First-principles data

## AlCa2Ge [No. 38]
r²SCAN results
states at the Fermi level: 0.28 per eV per atom

## Mn5Si3 [Cmmm]
r²SCAN results
states at the Fermi level: 0.56 per eV per atom